First-principles data

r2SCAN predicts that In2SiF6 [C2/m] has a shear modulus of 4 GPa and a Young's modulus of 11 GPa.

r²SCAN+rVV10 predicts that Cr2 Te4 Zr1 [No. 12] has a shear modulus of 33 GPa and a Young's modulus of 82 GPa.

r2SCAN predicts that Bi1 Pt1 Te1 [No. 156] has a shear modulus of 15 GPa and a Young's modulus of 41 GPa.

r2SCAN gives Ni2Cu5Sn6Sb2 [P-3m1] a shear modulus of 38 GPa and a Young's modulus of 100 GPa.

r²SCAN+rVV10 gives Pt1 Rb2 Se2 [No. 71] a shear modulus of 18 GPa and a Young's modulus of 45 GPa.

r2SCAN gives Ag5Sb [Pmmn] a shear modulus of 22 GPa and a Young's modulus of 60 GPa.

r2SCAN gives Au1 Cs1 Sn15 Te15 [No. 1] a shear modulus of 13 GPa and a Young's modulus of 32 GPa.

r2SCAN predicts that ordered Hf14.5Ti0.5O16N9 [No. 8] has a shear modulus of 80 GPa and a Young's modulus of 212 GPa.

r2SCAN predicts that Ge4 Hf2 Nb3 [No. 62] has a shear modulus of 94 GPa and a Young's modulus of 238 GPa.

r2SCAN gives Hg2 O4 S1 [No. 13] a shear modulus of 14 GPa and a Young's modulus of 38 GPa.

r2SCAN predicts that Mg3TiNi2 [Fd-3m] has a shear modulus of 53 GPa and a Young's modulus of 132 GPa.

r2SCAN gives YInS2 [R-3m] a shear modulus of 26 GPa and a Young's modulus of 66 GPa.

r2SCAN predicts that N12 Na3 Ti8 [No. 164] has a shear modulus of 87 GPa and a Young's modulus of 218 GPa.

r²SCAN+rVV10 predicts that YI3 [R-3] has a shear modulus of 7 GPa and a Young's modulus of 18 GPa.

r2SCAN gives Ge1 Ni1 Pt1 Si1 [No. 31] a shear modulus of 71 GPa and a Young's modulus of 186 GPa.

r2SCAN predicts that C1 Os2 Si1 U1 [No. 63] has a shear modulus of 91 GPa and a Young's modulus of 240 GPa.

r²SCAN+rVV10 predicts that B1 F8 Sb1 [No. 63] has a shear modulus of 9 GPa and a Young's modulus of 22 GPa.

r²SCAN+rVV10 predicts that HgCd3Te4 [I-42m] has a shear modulus of 14 GPa and a Young's modulus of 37 GPa.

r²SCAN+rVV10 gives ordered MgSe0.5S0.5 [No. 123] a shear modulus of 53 GPa and a Young's modulus of 128 GPa.

r²SCAN+rVV10 predicts that ordered Mg0.25Zn2.75Ni2Ge [No. 8] has a shear modulus of 47 GPa and a Young's modulus of 126 GPa.

r2SCAN gives Ca2WTeO8 [I-4] a shear modulus of 39 GPa and a Young's modulus of 102 GPa.

r²SCAN+rVV10 gives Ca1 Mg1 Te2 [No. 227] a shear modulus of 28 GPa and a Young's modulus of 71 GPa.

r²SCAN+rVV10 predicts that Ge3SbTe5 [P3m1] has a shear modulus of 14 GPa and a Young's modulus of 36 GPa.

r2SCAN gives Ge1 O5 Te1 [No. 14] a shear modulus of 93 GPa and a Young's modulus of 229 GPa.